1. CrPoBr (P2₁/m): r2SCAN+rVV10 bulk modulus 28 GPa